{"formula": "reaction Ru(dmpd)* → Ru(CH3C(CH)CHC(CH2)CH3)* + H* on Ru(10-15)", "case": "dmpd: 2,4-dimethylpentadienyl", "xc": "rev-vdW-DF2", "C-H distance in the transition state (breaking bond) [Å]": 1.55, "magnitude of the transition state's imaginary frequency (rigid slab) [cm-1]": 860, "net Bader charge on the adsorbate in the transition state [e]": -0.48, "zero-point correction to the forward barrier [eV]": -0.16}